Calculated properties

| Compound | Symmetry | Functional | Result |
|---|---|---|---|
| Ru2TaHf | Fm-3m | DFT-r2SCAN | mean atomic volume 16.2 Å³ per atom |
| SnCu2BaS4 | Ama2 | DFT-r2SCAN | formation energy -0.97 eV per atom |